First-principles data

monoclinic zirconium oxide, Ca at the Zr position neighboring Si at the Zr position, charge -1, spin 1/2, about C1 symmetry, nucleus: Zr with 7 O at 2.03 to 2.24 Å, 2.22 Å from the atom with the most spin / HSE06 (remark: this charge is never the stable one; the isotropic part is numerically unsure by about 3 MHz; the isotropic part lacks core polarization) / ⁹¹Zr isotropic hyperfine coupling constant: 7.35 MHz